First-principles data

rev-vdW-DF2 gives K$_2$PbBiSb (Ima2) a density of states within about 0.4 eV of the Fermi energy of 0.606 states/eV per atom, a maximum zone-centre phonon frequency ω$_{max}$ of the modelled cell of 135.5 1/cm and an alloy formation enthalpy from the Ibam parent compounds K$_2$PbSb$_2$ and K$_2$PbBi$_2$ of 1.093 meV/atom. LDA gives Cd$_3$Ir$_2$Ag (P4/mmm) a density of states within about 0.4 eV of the Fermi energy of 0.529 states/eV per atom. HSE gives Sn$_2$SiGe$_2$ (R3m) a density of states within about 0.4 eV of the Fermi energy of 0.035 states/eV per atom and an alloy formation enthalpy from the R3m parent compounds Sn$_2$Si$_3$ and Sn$_2$Ge$_3$ of 3.412 meV/atom. SOGGA predicts that CoNi2Cu3Sn6 (R-3) has a density of states within about 0.4 eV of the Fermi energy of 0.496 states/eV per atom and an alloy formation enthalpy from the P$\bar{3}$m1 parent compounds NiCuSn$_2$ and CoCuSn$_2$ of 0.798 meV/atom. LDA predicts that Zr$_3$AlC$_2$ MAX phase has a density of states within about 0.4 eV of the Fermi energy of 0.326 states/eV per atom. r²SCAN gives V$_2$HfWS$_8$ (Pmm2) a density of states within about 0.4 eV of the Fermi energy of 0.343 states/eV per atom, a spin polarization near the Fermi level of 25.79 % and a largest atomic spin magnetic moment of 0.975 μB. r²SCAN predicts that SiGe$_5$P$_6$ (Cm) has a density of states within about 0.4 eV of the Fermi energy of 0.036 states/eV per atom. MS-B86bl predicts that B2 CoAl (Pm-3m) has a density of states within about 0.4 eV of the Fermi energy of 0.460 states/eV per atom. optB88-vdW gives TiMo$_3$Se$_2$Te$_6$ (P3m1) (-2% uniaxial strain parallel to [1$\bar{1}$00]) a density of states within about 0.4 eV of the Fermi energy of 0.357 states/eV per atom. r²SCAN gives Ti8PbGe3 (Imm2) a density of states within about 0.4 eV of the Fermi energy of 0.741 states/eV per atom. r²SCAN predicts that Ba$_3$CaP$_4$As$_4$ (Cm) (remark: doubtful: it relaxed to a cell whose proportions differ from the given one's by over 8%) has a density of states within about 0.4 eV of the Fermi energy of 0.197 states/eV per atom, a Hill shear modulus of 23.00 GPa, a polycrystalline Young's modulus (Hill) of 59.01 GPa, a maximum zone-centre phonon frequency ω$_{max}$ of the modelled cell of 376.2 1/cm, an alloy formation enthalpy from the P21/m parent compounds BaPAs and CaPAs of 26.86 meV/atom and a Poisson's ratio from the Hill-averaged bulk and shear moduli of 0.283. GGA-PBEsol predicts that NbZr5C6 (P-3m1) has a density of states within about 0.4 eV of the Fermi energy of 0.227 states/eV per atom, a Hill shear modulus of 180.1 GPa, a polycrystalline Young's modulus (Hill) of 435.5 GPa, an elastic stiffness coefficient c$_{11}$ of 482.9 GPa, an elastic stiffness coefficient c$_{12}$ of 125.1 GPa and an elastic stiffness coefficient c$_{13}$ of 140.9 GPa. r2SCAN+rVV10 predicts that SrTiPt$_2$ (Cmmm) has a density of states within about 0.4 eV of the Fermi energy of 0.612 states/eV per atom. LDA predicts that BaCaSb (P4/nmm) (remark: doubtful: the average over energy may be far from the value at the Fermi level itself, and can even change the other way) has a density of states within about 0.4 eV of the Fermi energy of 1.168 states/eV per atom. HSE predicts that YBC (P$\bar{6}$m2) has a density of states within about 0.4 eV of the Fermi energy of 0.106 states/eV per atom and a maximum zone-centre phonon frequency ω$_{max}$ of the modelled cell of 826.7 1/cm. BEEF-vdW predicts that Sc$_8$Zr$_2$ZnHg (I4/mmm) has a density of states within about 0.4 eV of the Fermi energy of 1.435 states/eV per atom.